Simulation summary

Crystal; Case; Functional; Remark; Result
the gas-phase reaction Ge(NMe2)4 + H2O → Ge(NMe2)3(OH) + HNMe2; -; ωB97M(2)//PBE0-D3(BJ); not checked against measurements; ΔH_rxn at 298 K -20.9 kJ/mol
Si(111) capped by a monolayer of Br, one on each topmost Si; "etch step (*Si)2SiBr2 + HBr(g) → (*Si)SiBr3 + *SiH (HBr breaking the Si-Si back bond; once the site has reacted with 1 HBr), 1.15 nm^2 surface supercell"; HSE06-D3(BJ)//r²SCAN+rVV10; "not checked against measurements; includes the strain of a crowded layer; other bonds change too"; product energy with respect to the separated reactants -1.37 eV